Simulation summary

With OFR2, we obtain for Ta4Mo3 (space group P6/mmm) a ΔEf of 0.00 eV/atom.
With HSE06 hybrid DFT, we obtain for FeCoNi₄ (space group No. 156) a ΔEf of -0.07 eV/atom.
With LAK, we obtain for CsRb₂TaS₂Se₂ (space group No. 42) a ΔEf of -1.47 eV/atom.
With PET-OMat-S (machine-learned potential), we obtain for Ta₂VFe (space group No. 221) a ΔEf of -0.11 eV/atom.
With HSE06 hybrid DFT, we obtain for Ti2VSi2Ge (space group Cmmm) (remark: doubtful: it includes the strain energy of another functional's geometry) a ΔEf of -0.47 eV/atom.
With DFT (PBEsol), we obtain for Ru₄Co₄Ni₃Rh (space group No. 42) a ΔEf of 0.12 eV/atom.
With DFT-LDA, we obtain for WSnS₄ (space group No. 8) (remark: doubtful: it includes the strain energy of another functional's geometry) a ΔEf of -0.45 eV/atom.
With MACE-MPA-0 (machine-learned potential), we obtain for Cr4FeAl6 (space group Immm) (remark: not the ground state) a ΔEf of -0.07 eV/atom.
With BLYP, we obtain for KCaBrI₂ (space group No. 11) (remark: doubtful: it includes the strain energy of another functional's geometry) a ΔEf of -1.81 eV/atom.
With AM05, we obtain for ScInGaCrO₆ (space group No. 146) a ΔEf of -2.28 eV/atom.
With r2SCAN meta-GGA, we obtain for Ca3Mg4 (space group P63/m) a ΔEf of -0.02 eV/atom.
Calculations on cobalt arsenic sulfide (space group No. 198) with HSE06 hybrid DFT yield a ΔEf of -0.50 eV/atom.